Simulation summary

| formula | symmetry | theory | remark | result |
|---|---|---|---|---|
| vacancy-ordered double perovskite Cl6Cs2Sn | - | PBE+D3(BJ) | doubtful | hole mass (harmonic mean over directions) 2.287 m_e |
| Si2TiZr | #25 | DFT (r2SCAN) | - | density of states within about 0.2 eV of the Fermi level 0.466 states/eV per atom; mean Fermi velocity 4.585 10⁵ m/s |